DFT results

Task: estimate the HISS result for the (010) facet of Pb7S5Se2 (space group P-1, #2) (d_slab = 8.5 Å).
Answer: ionization potential (IP) 4.92 eV

Task: estimate the r2SCAN+D3(BJ) result for the (001) surface of Lu2ZrO5 (space group Cmcm) (16.1 Å film).
Answer: ionization potential (IP) 4.68 eV

Task: estimate the DFT-r2SCAN result for the (001) facet of lapieite (CuNiSbS3) (d_slab = 12.1 Å).
Answer: ionization potential (IP) 5.14 eV

Task: estimate the r2SCAN+D4 result for the (11-20) facet of MgHg3SeTe3 (space group R3m, #160) (d_slab = 11.3 Å).
Answer: ionization potential (IP) 5.37 eV

Task: estimate the DFT-r2SCAN result for the (111) facet of Rb2MnI6 (space group Fm-3m, #225) (d_slab = 6.4 Å).
Answer: ionization potential (IP) 5.78 eV

Task: estimate the DFT-HSE06 result for the (001) facet of iron metagermanate clinopyroxene (d_slab = 10.0 Å).
Answer: ionization potential (IP) 5.94 eV

Q: What does mTASK give for the (100) surface of Mg2Cd3S5 (space group Imm2) (8.1 Å film)?
A: The ionization potential (IP) is 6.45 eV.

Q: What does DFT-r2SCAN give for the (100) surface of MgAg2GeSe4 (space group I-4) (14.8 Å film)?
A: The ionization potential (IP) is 6.20 eV.

Task: estimate the DFT-HSE06 result for the (010) facet of Pb5SnS6 (space group C2/m, #12) (d_slab = 18.7 Å).
Answer: ionization potential (IP) 4.18 eV

Q: What does vdW-DF2 give for the (100) facet of ordered CdS0.2Se0.8 (space group I-4, #82) (d_slab = 9.5 Å)?
A: The ionization potential (IP) is 5.66 eV.

Q: What does WC give for the (11-20) surface of Ga3BN2P2 (space group P3m1) (6.7 Å film)?
A: The ionization potential (IP) is 5.27 eV.

Task: estimate the DFT (LDA) result for a 2D sheet of ordered PtSe1.5Te0.5 (space group P2/m, #10) (1 layer thick).
Answer: ionization potential (IP) 5.41 eV

Task: estimate the DFT-r2SCAN result for the (010) facet of zirconium ditelluride (ZrTe2) (space group C2/m, #12) (d_slab = 3.9 Å).
Answer: ionization potential (IP) 5.18 eV

Task: estimate the DFT-r2SCAN result for the (010) surface of Cd4HgSeTe4 (space group Cm) (6.8 Å film).
Answer: ionization potential (IP) 5.46 eV

Task: estimate the sX-LDA result for a (0001) film of AcAt3 (about 12 Å thick, with Br for the outermost At).
Answer: ionization potential (IP) 5.88 eV

Task: estimate the SG4 result for a (11-20)-oriented film of HgAsP (film thickness ~9 Å, plane indexed on the ordered lattice).
Answer: ionization potential (IP) 4.48 eV

Task: estimate the DFT (LDA) result for the (010) facet of Ba2BiSbO6 (space group C2/m, #12) (d_slab = 6.0 Å).
Answer: ionization potential (IP) 5.07 eV

Q: What does HSE06+D3(BJ) give for a sheet of Ta2W2MoS10 (space group Cm) (1 layer)?
A: The ionization potential (IP) is 6.16 eV.

Task: estimate the SG4 result for the (100) facet of PdTl2Br2Cl4 (space group I4/mmm, #139) (d_slab = 13.9 Å).
Answer: ionization potential (IP) 6.76 eV

Task: estimate the DFT-PBEsol result for the (010) facet of InGaAl3Sb5 (space group Cm, #8) (d_slab = 8.8 Å).
Answer: ionization potential (IP) 4.78 eV

Q: What does DFT-r2SCAN give for the (100) surface of Ge9C (space group Imm2) (3.8 Å film)?
A: The ionization potential (IP) is 5.13 eV.

Task: estimate the DFT-PBEsol result for the (110) facet of KLiZnO2 (space group C2/m, #12) (d_slab = 9.4 Å).
Answer: ionization potential (IP) 3.77 eV

Q: What does DFT-r2SCAN give for the (010) facet of In2Ga3N3As2 (space group Cm, #8) (d_slab = 7.2 Å)?
A: The ionization potential (IP) is 5.27 eV.

As measured, SiO2 (amorphous) has an ionisation energy of 9.4 eV.
Q: What does PBEsol+D3(BJ) give for the (101) surface of α-cristobalite SiO2 (space group P41212) (12.3 Å film)?
A: The ionization potential (IP) is 8.29 eV.